formula; space group; method; E(VB) − E(VB−1) [eV]
CsTlSO4; Cmcm; r2SCAN meta-GGA; 0.42
BeZnSi2P4; I-4; r2SCAN meta-GGA; 0.00
La3BeAlS7; P63; r2SCAN meta-GGA; 0.03
NaCa2Al2(PO4)2(OH)F4·2H2O; P21/m; r2SCAN meta-GGA; 0.00
ScF3 (scandium trifluoride); Pm-3m; r2SCAN meta-GGA; 0.00
PbV2O6 (lead metavanadate); Pnma; r2SCAN meta-GGA; 0.21
FrNaH2; P4/nmm; r2SCAN meta-GGA; 0.80
CuRhSnSe4; Imma; r2SCAN meta-GGA; 0.00